DFT results

Crystal, Symmetry, System, experimental value, Functional, Remark, Result
Ga2S3 (gallium sesquisulfide), Imm2, "(001) biaxial strain, ε = -0.5%", unstrained Ga2S3 (Cc): band gap = 3.2 eV, GW (G0W0 from r2SCAN), -, computed E_gap 3.1 eV
In3SbTe2 (indium antimony telluride), Immm, in the unit cell of Sc3SbTe2, -, PBEsol, -, minimum optical phonon frequency ω_min at the Γ point (imaginary modes negative) 38.24 cm-1
ordered In3P0.5Sb0.5Bi2, P3m1, -, -, PET-MAD-S 1.6 (machine-learned potential), -, elastic modulus C44 15.67 GPa; polycrystalline Poisson's ratio ν (Hill average) 0.297; polycrystalline longitudinal sound velocity 3.108 km/s; S-wave velocity of the polycrystalline material 1.671 km/s; Debye characteristic temperature from elastic data 168.9 K
SrCaMgPAs, Cmc21, pressure: 0.5 GPa, -, PBEsol, -, minimum optical phonon frequency ω_min at the Γ point (imaginary modes negative) 80.68 cm-1
cubic trihafnium tetranitride, I-43d, -, "Hf3N4 (amorphous): static permittivity = 30 (film, grown by atomic layer deposition)", r2SCAN+D3(BJ), -, total (electronic + ionic) dielectric constant 39
TiSi3O8, Cmmm, -, -, r2SCAN, -, minimum optical phonon frequency ω_min at the Γ point (imaginary modes negative) 156.5 cm-1; average κL at 300 K 25.74 W m-1 K-1; isotropic average of the lattice thermal conductivity tensor at 300 K in the absence of isotopic disorder 26.00 W m-1 K-1
Mn4GaC, I422, -, -, r2SCAN, not the ground state; doubtful, cell volume per atom 10 Å³ per atom
CeZrPd2Sb2, C2/m, "+3% [11-20] uniaxial strain, lateral dimensions fixed", -, r2SCAN, -, magnetic moment 0.0 Bohr magnetons per atom
NiCo2Sn2, P3m1, -, -, r2SCAN, -, density 9.101 g/cc; average nearest-neighbor distance ⟨dNN⟩ 2.463 Å; cell length a 4.148 Å; unit-cell parameter c 5.068 Å; average first-shell bond length around the Sn site 2.634 Å
NiPtCu8, P4/m, -, -, HSE06, -, density of states within about 0.4 eV of the Fermi energy 0.284 states/eV per atom; mixing energy relative to PtCu4 and NiCu4 in the I4/m structure 3.376 meV atom⁻¹
InGa3Al2Sb6, C222, -, -, r2SCAN, without LO-TO splitting, highest-frequency Γ mode without LO–TO splitting 311 cm-1
ordered CdS0.2Se0.8, I-4, -, -, PET-OMAD-S (machine-learned potential), -, elastic modulus C44 21.27 GPa; highest zone-center phonon frequency of the computed cell 260.9 cm-1; polycrystalline Poisson's ratio ν (Hill average) 0.376; polycrystalline longitudinal sound velocity 3.618 km/s; S-wave velocity of the polycrystalline material 1.615 km/s; Debye characteristic temperature from elastic data 179.9 K
Ti2AgPdGa2, P-6m2, at 12 GPa, -, MACE-MPA-0 (machine-learned potential), -, minimum optical phonon frequency ω_min at the Γ point (imaginary modes negative) 70.59 cm-1
ordered Mg0.2Zn0.8, I4/m, in the unit cell of MgAl4, -, r2SCAN, -, "density of states within about 0.2 eV of the Fermi energy 0.339 states/eV per atom; direction-averaged ωp 9.738 eV; ħω_p,ab 9.753 eV; ωp ∥ c 9.708 eV; direction-averaged resistivity scaling figure of merit (ρ0λ) 7.188 10⁻¹⁶ Ω m²; ρλ figure of merit for basal-plane transport 7.223 10⁻¹⁶ Ω m²"
wurtzite boron monoarsenide, P63mc, -, "BAs (cubic, F-43m): band gap = 1.81 eV", HSE06, -, computed E_gap 1.8 eV
KTe (dipotassium ditelluride), P63/mmc, -, -, PET-OMat-S (machine-learned potential), without LO-TO splitting, highest-frequency Γ mode without LO–TO splitting 164 cm-1